DFT results

Crystal, Symmetry, Case, Method, Remark, Result
BaAuGa2, Cmcm, "(001) surface, 10.8 Å film", r2SCAN, -, WF 3.1 eV
monoclinic TiWNi2Si2(010) slab, "P2_1/m, No. 11", 9.0 Å thick, r2SCAN, -, surface energy per unit area 2.7 J/m2
rhombohedral ordered Mg0.25Cd0.5Zn0.25S, "R3m, No. 160", "neutral sulfur vacancy (VS) (next to 3 Mg and 1 Zn), simulation box of 32 atoms", HSE06, -, computed maximum bandgap in the neighbourhood of the Fermi energy 2.048 eV; computed E_gap (HOMO-LUMO) 2.048 eV
orthorhombic K2V2HF3Cl4, "Fmmm, No. 69", -, PBEsol, -, ΔHf -1.9 eV/atom
orthorhombic ZnPb3S3Se, "Amm2, No. 38", -, PBEsol, -, atomic volume 24 Å3/atom
orthorhombic CaTi2O4, "Cmcm, No. 63", -, r2SCAN, -, density of states N(E) averaged over approximately EF ± 0.4 eV 0.416 states/eV per atom
β-Co(111) slab, -, 14.0 Å thick, TM, -, density of states N(E) averaged over approximately EF ± 0.2 eV 0.941 states/eV per atom; spin polarisation near the Fermi level -69.17 %; largest local spin magnetic moment μ_spin 1.780 μ_B
rhombohedral La4Ti3O12, "R-3, No. 148", "manganese dopant on a titanium site (MnTi) (site 2 of 2), 1/6 substitution", HSE06, doubtful: it includes the strain energy of another functional's geometry, ΔE_sub 4.9 eV